LaScSn6 in P4/mmm, neutral La vacancy, 32-atom cell, from the pure elements by PET-MAD-S 1.6 (machine-learned potential) -> defect formation energy 2.90 eV
Sr2H3B5O11 in C2, neutral B vacancy (site 3 of 3), 42-atom cell by r²SCAN -> calculated largest eigenvalue gap in the neighborhood of the Fermi level 3.152 eV, calculated ε(lowest unoccupied) − ε(highest occupied) 1.292 eV
Ag3 Al4 Ga1 La2 in P-4m2, Ge_Ga, 1 out of 4 by PET-MAD-S 1.6 (machine-learned potential) -> substitution energy 0.06 eV
Rh2CoSe6 in C2/m, (110) surface, 14.3 Å film by PBEsol -> work function φ 5.28 eV